We ran r²SCAN on a (110) slab of BaCoTaO5 [No. 15] (10.6 Å film) and found that its γ_surf is 0.67 J/m2.
We ran DFT-LDA on a (100) slab of MgPtIn [No. 107] (5.2 Å film) (remark: doubtful: it includes the strain energy of another functional's geometry) and found that its γ_surf is 1.43 J/m2.
We ran GGA-PBEsol on the (110) surface of NbPt2 [I4/mmm] (4.8 Å film) and found that its γ_surf is 1.91 J/m2.
When a (11-20) slab of Co2Pd3Ni2 [No. 160] (6.5 Å film) is calculated with SevenNet-l3i5 (machine-learned potential), the γ_surf is 1.58 J/m2.
When a (101) slab of Ta4PtNi [No. 124] (5.9 Å film) is calculated with GGA-PBEsol, the γ_surf is 2.85 J/m2.
When the (110) surface of HfPdCu [P4/mmm] (9.5 Å film) is calculated with DFT-LDA (remark: doubtful: it includes the strain energy of another functional's geometry), the γ_surf is 1.87 J/m2.
We ran MACE-MPA-0 (machine-learned potential) on a (110) slab of MgGa5 [No. 12] (11.0 Å film) and found that its γ_surf is 0.50 J/m2.
When the (110) surface of Hg2STe [I-42d] (8.8 Å film) is calculated with GGA-PBEsol, the γ_surf is 0.19 J/m2.
We ran GGA-PBEsol on the (010) surface of ScAgTe2O8 [Cmmm] (3.6 Å film) and found that its γ_surf is 0.41 J/m2.
When a (11-20) slab of YAgS2 [No. 156] (6.0 Å film) is calculated with r²SCAN+D3(BJ)-ATM, the γ_surf is 0.83 J/m2.
When a (110) slab of TaMo2 [No. 123] (6.7 Å film) is calculated with WC (remark: doubtful: it includes the strain energy of another functional's geometry), the γ_surf is 3.30 J/m2.
When a (10-10) slab of Au5Ag [No. 189] (12.9 Å film) is calculated with SevenNet-0 (machine-learned potential), the γ_surf is 0.85 J/m2.
When a (11-20) slab of YHf2N3 [No. 164] (8.1 Å film) is calculated with GGA-PBEsol, the γ_surf is 2.76 J/m2.
We ran HSE on a (100) slab of LaYBC2 [No. 107] (9.4 Å film) (remark: doubtful: it includes the strain energy of another functional's geometry) and found that its γ_surf is 1.50 J/m2.
We ran r²SCAN on a (100) slab of VPd5 [No. 65] (3.8 Å film) and found that its γ_surf is 1.73 J/m2.
When a (110) slab of CdSn4Te5 [No. 139] (9.4 Å film) is calculated with r²SCAN+SOC (remark: doubtful: it includes the strain energy of another functional's geometry), the γ_surf is 0.23 J/m2.